Simulation summary

SnGeTi2O8 (Pmmm, no. 47) (-0.8% uniaxial deformation along [001]) was studied in PBE, where its harmonic average of the effective mass of holes over crystal directions equals 1.635 mₑ.

Sc2BiAlO6 (R3, no. 146) was studied in PBE, where its harmonic average of the effective mass of holes over crystal directions equals 2.469 mₑ.